Computed values

Sn2AgAu2 (space group #164)
functional: PET-OMAD-S (machine-learned potential)
remark: without LO-TO splitting
highest zone-center phonon frequency: 149 cm⁻¹